Simulation summary

transition-state theory on optB88-vdW//r²SCAN+rVV10 gives the reaction O-H* + Hf(MeCp)2Me(OMe) → O-Hf(MeCp)2(OMe)* + CH4 (Hf(MeCp)2Me(OMe) = methoxo(methyl)bis(methylcyclopentadienyl)hafnium) at a full inhibitor layer of ethanol (bound by EtOH + OH* → C2H5O* + H2O; 5.9 per nm²) on amorphous HfO₂ surface with an OH density of 6.7 nm⁻² (in-plane cell area 1.19 nm², pressure of the gas 10 Pa) (remark: not checked against measurements; a higher saddle may lie on the way; a surface atom is drawn up, over an unknown barrier; an unconfirmed saddle; one patch of a glass that a learned potential made; with estimated vibrations) a log10(r_net / s⁻¹) per site at 150 °C, competing reactions neglected of -31.2, a log10(r_net / s⁻¹) per site at 250 °C, competing reactions neglected of -26.1 and a log10(r_net / s⁻¹) per site at 350 °C, competing reactions neglected of -22.7.

RPBE//r²SCAN+rVV10 predicts that H2 adsorbed on a full inhibitor layer of pyrrole (bound by pyrrole → C4H4N* + ½ H2; 3.9 per nm²) on clean TiN(100) (slab cell with a surface area of 1.78 nm²) (remark: r2SCAN+rVV10 missed its lab check on layers' densities and losses; includes a rearrangement of the surface) has an E_ads of the molecule (negative = bound) of 0.23 eV.

optB88-vdW//r²SCAN+rVV10 predicts that the reaction O-[C3H9Si]* + HfCl4 → O-HfCl3* + [C3H9Si]Cl at a full inhibitor layer of (dimethylamino)trimethylsilane (bound by SiMe3(NMe2) + H* → SiC3H9* + C2H7N; 2.5 per nm²) on (101) face of α-cristobalite (SiO₂) bearing 4.9 single silanol groups per square nanometer (slab cell with a surface area of 1.63 nm²) (remark: not checked against measurements) has an apparent activation energy relative to the separated reactants of 1.03 eV and a ΔE_rxn (separated reactants → separated products) of -0.17 eV.

transition-state theory on rev-vdW-DF2//r²SCAN+rVV10 predicts that the reaction [C4H9S]* + SiH(NMe2)3 → NMe2* + [C4H9S]SiH(NMe2)2 (SiH(NMe2)3 = tris(dimethylamino)silane) at a full inhibitor layer of butanethiol (bound by BuSH → C4H9S* + ½ H2; 6.1 per nm²) on clean (110) surface of tungsten (in-plane cell area 1.48 nm², pressure of the gas 10 Pa) (remark: not checked against measurements; from a constrained structure, not a true saddle; with estimated vibrations) has a log10(k/s⁻¹) from the adsorbed state at 250 °C of -85.9.

rev-vdW-DF2//r²SCAN+rVV10 gives H2O adsorbed on a full inhibitor layer of butanoic acid (bound by nPrCOOH → C4H7O2* + ½ H2; 6.3 per nm²) on clean (0001) surface of ruthenium (slab cell with a surface area of 1.57 nm²) (remark: r2SCAN+rVV10 missed its lab check on layers' densities and losses; includes a rearrangement of the surface) an E_ads of the molecule (negative = bound) of -0.79 eV.